Computed values

At the r²SCAN level, NiCu5 (#164) (remark: the magnetic order is undecided) shows a highest magnetic moment on any atom of 0.37 Bohr magnetons, a volume magnetization μ0M of 0.00 T, an absolute DOS spin polarization at EF of 0.00 % and a magnetic energy difference ΔE = E_other − EFM (lowest-energy other order) of -1 meV per magnetic atom. According to r²SCAN, ZrMoN (P4/nmm) has a formation enthalpy of -1.27 eV per atom. According to r²SCAN+rVV10, Rb2W(O2)4 (#14) has a formation enthalpy of -1.28 eV per atom. According to r²SCAN+rVV10, Hg5TeSe4 (#156) has a calculated energy gap of 0.00 eV. According to HSE, Mg2Ga2SeS4 (P-3m1) has a calculated Eg (direct) of 1.34 eV. According to an optimally tuned hybrid (PBE-based), BaCu2O2 (I41/amd) has a tuned SR EXX fraction of 25.8 % and a spread of the Wannier function used for tuning of 1.16 Å². At the HSE06 with spin-orbit coupling where it matters, at 300 K level, CdAsP (#33) (carriers: holes) shows a HSE06 density-of-states hole mass mdh of 1.47 m_0. According to r²SCAN, TaNb2W2 (#139) (remark: 44% if the elements aren't told apart) has a relative area of the most exposed facet family in the Wulff construction of 26 %. According to r²SCAN (on a learned potential's structures, which DFT didn't relax again where its forces were small, with any size correction from that potential's own relaxations), Hf2NbC2 (C2/c) (ion: Cu, by: interstitial, directions: 1) has an interstitial Cu migration barrier along the lowest-energy path of 1.58 eV. At the r²SCAN level, KBaGdMo3O12 (#5) shows an incompressibility of 60 GPa. According to r²SCAN+rVV10, a Bi3PtO7(001) slab (#20) has an E_surf of 0.85 J/m². At the r²SCAN level, Ca5Ge3H (#140) shows a mean atomic volume of 23.9 Å³/atom.